First-principles data

| Crystal | System | Method | Remark | Result |
|---|---|---|---|---|
| amorphous Ga-Zn oxide (Ga:Zn = 5:1) | O atom (neighbours Ga at 1.84 Å (which has 5 O), Zn at 1.87 Å (4 O), Ga at 1.87 Å (5 O); 2.74 Å from the defect) at an O vacancy holding one H (charge +1; as H on metal; the missing O was bonded to 3 Ga; nearest metals Ga at 1.8 Å, Ga at 2.0 Å, Ga at 2.0 Å, Zn at 3.2 Å and Ga at 3.4 Å) | LAK on r2SCAN geometries | such values missed their lab check; a learned potential made the glass; includes a lasting rearrangement of the glass | C_Q (e²qQ/h) of ¹⁷O 3.54 MHz; ηQ 0.42 |
| amorphous In-Ga-Zn oxide (In:Ga:Zn = 3:1:2) | O atom (bonded to 3 In; 3.17 Å from the defect) at an O vacancy holding one H (charge +1; as H on metal; the missing O was bonded to 2 In and 1 Ga; nearest metals In at 2.0 Å, In at 2.4 Å, Ga at 2.4 Å, Ga at 3.2 Å and Zn at 3.5 Å) | HSE06 on r2SCAN geometries | such values missed their lab check; a learned potential made the glass | C_Q (e²qQ/h) of ¹⁷O 6.37 MHz |
| amorphous phase of In-Ga-Zn-O with 1:1:4 cation stoichiometry | O atom (bonded to 1 In, 1 Ga and 1 Zn; 3.34 Å from the defect) at an O vacancy holding one H (charge -1; as H on metal; the missing O was bonded to 1 In and 2 Zn; nearest metals Zn at 1.9 Å, Zn at 1.9 Å, In at 2.5 Å, Zn at 3.0 Å and Ga at 3.1 Å) | HSE06 on r2SCAN geometries | such values missed their lab check; a learned potential made the glass; metals trap two of the electrons, and in HSE06 such forms are almost never as stable as charge +1; includes a lasting rearrangement of the glass | C_Q (e²qQ/h) of ¹⁷O 4.71 MHz |
| a-GaZnO (Ga:Zn = 2:1) | O atom (bonded to 3 Ga at 1.84 to 1.88 Å), defect-free, quenched sample 1 | LAK on r2SCAN geometries | such values missed their lab check; a learned potential made the glass | C_Q (e²qQ/h) of ¹⁷O 5.27 MHz |
| amorphous InGaZnO4 of low density (4.75 g/cm³) | O atom (bonded to 1 In and 2 Ga; 2.57 Å from the defect) at an O vacancy (charge +2; the missing O was bonded to 3 In; nearest metals In at 2.3 Å, In at 2.5 Å, In at 2.7 Å, Ga at 3.2 Å and Ga at 3.6 Å) | r2SCAN | such values missed their lab check; a learned potential made the glass | C_Q (e²qQ/h) of ¹⁷O 5.58 MHz; ηQ 0.27 |
| a-InGaO (In:Ga = 1:5) | O atom (bonded to 1 In and 2 Ga; 3.43 Å from the defect) at interstitial H (charge +1; as a hydroxyl; nearest metals Ga at 2.3 Å, Ga at 2.6 Å, Ga at 2.6 Å, Ga at 2.7 Å and Ga at 2.9 Å) | HSE06 on r2SCAN geometries | such values missed their lab check; a learned potential made the glass | C_Q (e²qQ/h) of ¹⁷O 5.66 MHz |
| amorphous phase of In-Ga-Zn-O with 2:2:1 cation stoichiometry | O atom (bonded to 3 In and 1 Zn; 3.46 Å from the defect) at interstitial H (charge -1; as a hydroxyl; nearest metals Zn at 2.6 Å, In at 2.7 Å, In at 2.8 Å, In at 3.0 Å and Ga at 3.2 Å) | HSE06 on r2SCAN geometries | such values missed their lab check; a learned potential made the glass; metals trap two of the electrons, and in HSE06 such forms are almost never as stable as charge +1; includes a lasting rearrangement of the glass | C_Q (e²qQ/h) of ¹⁷O -3.85 MHz |
| amorphous In-Zn oxide (In:Zn = 1:3) | O atom (of a hydroxyl; neighbours Zn at 1.98 Å (which has 3 O), In at 2.18 Å (5 O), Zn at 2.21 Å (5 O); H at 1.012 Å; 1.01 Å from the defect) at an O vacancy holding two H (charge +2; as one H on metal and a hydroxyl; the missing O was bonded to 1 In and 3 Zn; nearest metals Zn at 1.9 Å, Zn at 1.9 Å, In at 2.4 Å, Zn at 2.5 Å and Zn at 3.0 Å) | r2SCAN | such values missed their lab check; a learned potential made the glass | C_Q (e²qQ/h) of ¹⁷O -4.10 MHz; ηQ 0.59 |
| amorphous phase of In-Ga-Zn-O with 4:1:1 cation stoichiometry | O atom (bonded to 2 In and 1 Ga; 3.12 Å from the defect) at an O vacancy holding one H (charge +1; as H on metal; the missing O was bonded to 3 In and 1 Ga; nearest metals In at 2.2 Å, In at 2.2 Å, In at 2.3 Å, Ga at 2.4 Å and In at 3.1 Å) | r2SCAN | such values missed their lab check; a learned potential made the glass | C_Q (e²qQ/h) of ¹⁷O 4.93 MHz; ηQ 0.40 |
| amorphous phase of In-Ga-Zn-O with 1:4:1 cation stoichiometry | O atom (bonded to 1 In and 2 Ga; 2.99 Å from the defect) at an O vacancy holding one H (charge +1; as H on metal; the missing O was bonded to 1 In and 2 Ga; nearest metals Ga at 1.9 Å, In at 2.5 Å, Ga at 2.9 Å, Ga at 2.9 Å and Ga at 3.3 Å) | r2SCAN | such values missed their lab check; a learned potential made the glass | C_Q (e²qQ/h) of ¹⁷O 5.94 MHz; ηQ 0.23 |
| a-InZnO (In:Zn = 2:1) | O atom (bonded to 3 In at 2.06 to 2.15 Å), defect-free, quenched sample 1 | r2SCAN | such values missed their lab check; a learned potential made the glass | C_Q (e²qQ/h) of ¹⁷O 4.98 MHz; ηQ 0.47 |
| a-InGaO (In:Ga = 1:2) | O atom (neighbours Ga at 1.83 Å (which has 4 O), Ga at 1.89 Å (4 O), Ga at 1.97 Å (5 O); 2.29 Å from the defect) at an O vacancy holding one H (charge +1; as H on metal; the missing O was bonded to 4 Ga; nearest metals Ga at 1.8 Å, Ga at 2.0 Å, Ga at 2.2 Å, Ga at 2.2 Å and Ga at 3.3 Å) | LAK on r2SCAN geometries | such values missed their lab check; a learned potential made the glass | C_Q (e²qQ/h) of ¹⁷O 5.14 MHz; ηQ 0.24 |
| amorphous In-Ga-Zn oxide (In:Ga:Zn = 2:3:1) | O atom (bonded to 3 Ga; 3.54 Å from the defect) at an O vacancy (charge +2; the missing O was bonded to 1 In, 1 Ga and 1 Zn; nearest metals In at 2.8 Å, Zn at 2.9 Å, Ga at 3.1 Å, In at 3.3 Å and Ga at 3.5 Å) | HSE06 on r2SCAN geometries | such values missed their lab check; a learned potential made the glass; includes a lasting rearrangement of the glass | C_Q (e²qQ/h) of ¹⁷O 5.84 MHz |
| amorphous phase of In-Ga-Zn-O with 2:1:1 cation stoichiometry | O atom (bonded to 4 In; 3.79 Å from the defect) at an O vacancy holding one H (charge -1; as H on metal; the missing O was bonded to 3 In and 1 Zn; nearest metals In at 2.0 Å, In at 2.1 Å, Zn at 2.3 Å, In at 2.5 Å and Zn at 3.3 Å) | r2SCAN | such values missed their lab check; a learned potential made the glass; it may ionize in a larger cell; metals trap two of the electrons, and in HSE06 such forms are almost never as stable as charge +1; includes a lasting rearrangement of the glass; the sign means little, as η is near 1 | C_Q (e²qQ/h) of ¹⁷O 2.29 MHz; ηQ 0.96 |
| amorphous In-Ga-Zn oxide (In:Ga:Zn = 4:2:3) | O atom (bonded to 1 Ga and 2 Zn; 3.10 Å from the defect) at an O vacancy holding one H (charge -1; as H on metal; the missing O was bonded to 2 In and 2 Zn; nearest metals Zn at 1.8 Å, Zn at 1.9 Å, In at 2.1 Å, In at 2.5 Å and Zn at 3.6 Å) | LAK on r2SCAN geometries | such values missed their lab check; a learned potential made the glass; it may ionize in a larger cell; metals trap two of the electrons, and in HSE06 such forms are almost never as stable as charge +1 | C_Q (e²qQ/h) of ¹⁷O 4.20 MHz |
| amorphous phase of In-Ga-Zn-O with 1:3:6 cation stoichiometry | O atom (bonded to 1 In, 1 Ga and 1 Zn; 2.71 Å from the defect) at an O vacancy (charge 0; the missing O was bonded to 1 In, 1 Ga and 1 Zn; nearest metals Ga at 1.7 Å, In at 1.8 Å, Zn at 2.5 Å, Zn at 3.3 Å and Zn at 3.5 Å) | HSE06 on r2SCAN geometries | such values missed their lab check; a learned potential made the glass | C_Q (e²qQ/h) of ¹⁷O 4.03 MHz |